* amorphous aluminum hafnium oxide (Hf/(Al+Hf) = 0.26): r²SCAN with HSE06's shift (remark: a learned potential made the glass) theoretical Tauc band gap 5.86 eV, n at 633 nm 1.802
* amorphous ZrBaAlON (30.1 at.% Zr, 5.6 at.% Ba, 4.4 at.% Al, 34.7 at.% O and 25.1 at.% N): r²SCAN+rVV10 (remark: a learned potential made the glass) density 5.238 g/cm³, tensile modulus 115 GPa, ⟨CN_cation⟩ 5.82, mean bond length 2.246 Å, energy of formation from the elements -2.68 eV atom⁻¹
* amorphous lanthanum hafnium zirconium oxide (Hf/(La+Hf+Zr) = 0.29, Zr/(La+Hf+Zr) = 0.21): r²SCAN+rVV10 (remark: a learned potential made the glass) density 6.972 g/cm³, tensile modulus 105 GPa, ⟨CN_cation⟩ 6.64, mean bond length 2.318 Å, energy of formation from the elements -3.75 eV atom⁻¹
* amorphous boron aluminum oxide (B0.54Al0.46O1.5): r²SCAN+rVV10 (remark: a learned potential made the glass) density 2.422 g/cm³, tensile modulus 73.3 GPa, ⟨CN_cation⟩ 3.70, mean bond length 1.610 Å, energy of formation from the elements -2.81 eV atom⁻¹